Calculated properties

Task: estimate the r2SCAN result for the H$_\text{i}$ defect in transjordanite (Ni$_{2}$P).
Answer: binding energy of a single interstitial H atom -1.29 eV and relaxation volume of one H interstitial 5.3 Å3

Task: estimate the r2SCAN result for the H$_\text{i}$ defect in Zr$_{3}$N$_{2}$ in Fddd.
Answer: binding energy of a single interstitial H atom 0.59 eV, relaxation volume of one H interstitial -0.6 Å3 and Δμ$_{tot}$ of the cell upon incorporation of a single H atom 0.00 μB

Task: estimate the r2SCAN result for the H$_\text{i}$ defect in CsIr$_{2}$Al$_{9}$ in P4/mbm.
Answer: binding energy of a single interstitial H atom 0.45 eV, relaxation volume of one H interstitial 0.2 Å3 and Δμ$_{tot}$ of the cell upon incorporation of a single H atom 0.00 μB

Q: What does r²SCAN+U give for the H$_\text{i}$ defect in MnAlBO$_{4}$ in Pnma?
A: The binding energy of a single interstitial H atom is -2.19 eV, the relaxation volume of one H interstitial is 1.6 Å3 and the Δμ$_{tot}$ of the cell upon incorporation of a single H atom is 1 μB.

Task: estimate the r²SCAN+rVV10 result for the H$_\text{i}$ defect in TlPb$_{7}$Te$_{8}$ in Fm$\bar{3}$m.
Answer: binding energy of a single interstitial H atom -0.56 eV, relaxation volume of one H interstitial 15.7 Å3 and Δμ$_{tot}$ of the cell upon incorporation of a single H atom 0.00 μB

Q: What does r2SCAN give for the H$_\text{i}$ defect in KPd$_{2}$ in P6$_{3}$/mmc?
A: The binding energy of a single interstitial H atom is 0.83 eV, the relaxation volume of one H interstitial is 7.5 Å3 and the Δμ$_{tot}$ of the cell upon incorporation of a single H atom is 0.00 μB.

Task: estimate the r2SCAN result for the H$_\text{i}$ defect in Nd$_{6}$Mg$_{20}$In$_{3}$ in R$\bar{3}$m (remark: 4f moments left out).
Answer: binding energy of a single interstitial H atom 0.93 eV, relaxation volume of one H interstitial 1.3 Å3 and Δμ$_{tot}$ of the cell upon incorporation of a single H atom 0.91 μB

Task: estimate the r²SCAN+rVV10 result for interstitial H in BeSiP2 in I-42d (remark: may include the filling of a band).
Answer: binding energy of a single interstitial H atom -1.93 eV